DFT results

| Compound | Symmetry | Functional | Remark | Net magnetic moment [μB per atom] |
|---|---|---|---|---|
| Bi2Se5Te | Cmcm, No. 63 | r2SCAN+rVV10 | - | 0.00 |
| LaAu4Zn2 | I4/mmm | DFT (r2SCAN) | - | 0.00 |
| GaMg2Pt | P63/mmc, No. 194 | r2SCAN+rVV10 | - | 0.00 |
| N6UY5 | C2/m, No. 12 | DFT (r2SCAN) | the magnetic order is undecided | 0.09 |
| Cu2ZrTe3 | C2/m | r2SCAN+rVV10 | - | 0.00 |
| Ca5O15Ta4 | P-3c1, No. 165 | hybrid DFT (HSE06) | - | 0.00 |
| LuZnFeO4 | R3m | r2SCAN+U | - | 0.00 |
| BO9Sm3W | P63, No. 173 | DFT (r2SCAN) | 4f moments left out | 0.00 |
| AsCl4Cs10NbS8 | Imm2, No. 44 | HSEsol | - | 0.00 |
| LaTi2Ir3 | P6/mmm | DFT (r2SCAN) | - | 0.00 |
| Co3Fe2Ga | P-3m1, No. 164 | DFT (r2SCAN) | - | 1.67 |
| MgO4Pu | Cmmm, No. 65 | DFT (r2SCAN) | - | 0.00 |